formula	case	method	remark	¹⁷O QCC (C_Q) [MHz]	asymmetry ηQ of the quadrupole coupling tensor
amorphous In2O3	O atom (bonded to 4 In; 3.04 Å from the defect) at an O vacancy holding one H (charge +1; as H on metal; the missing O was bonded to 4 In; nearest metals In at 2.3 Å, In at 2.4 Å, In at 2.5 Å, In at 2.5 Å and In at 3.0 Å)	r2SCAN	such values missed their lab check; a learned potential made the glass	0.64	0.33